crystal, case, functional, remark, "difference in vacancy-mediated diffusion activation energy from Pd self-diffusion, taken as barrier difference less vacancy binding energy [eV]"
substitutional titanium on an palladium site in a-Pd80Si20, unweighted average over sites, PBEsol on r²SCAN geometries, the same calculation in r2SCAN missed its lab check; a learned potential made the glass; sites were chosen for an easy hop of the host's atom, 0.25
substitutional antimony on an palladium site in a-Pd80Si20, unweighted average over sites, r2SCAN meta-GGA, this method missed its lab check; a learned potential made the glass; some hops differ from the host atom's; sites were chosen for an easy hop of the host's atom, -0.31